DFT results

We ran r2SCAN0 on neutral Cu on the C site (site 1 of 3) in CuN$_3$C$_3$H$_4$Cl [P$\bar{1}$] (24-atom simulation cell) and found that its theoretical gap between the highest occupied and lowest unoccupied levels is 2.499 eV, its total magnetic moment per cell is 1 Bohr magnetons and its maximum atom-resolved spin moment is 0.540 Bohr magnetons.

When a neutral Te vacancy in Pb5S2SeTe2 [C2/m] (30-atom cell) is calculated with M06-2X, the theoretical gap between the highest occupied and lowest unoccupied levels is 2.425 eV.